Calculated properties

Compound  Case  Functional  Remark  Energy change on filling the oxygen vacancy from ½Cl₂ (charge 0 before and +1 after, Fermi level at the conduction band edge, negative if favourable) [eV]  Energy change on filling the oxygen vacancy from ½Cl₂ (charge +2 before and +1 after, Fermi level at the conduction band edge, negative if favourable) [eV]
Cl_O in low-density a-InGaZnO₄ (5.53 g/cm³)  fourfold O site in the pristine host, with Ga at 1.87 Å and In at 2.11, 2.24 and 2.42 Å  HSE06 (relaxed in HSE06)  a learned potential made the glass; not checked against measurements; one site in one model; includes a lasting rearrangement of the glass  -0.91  -1.09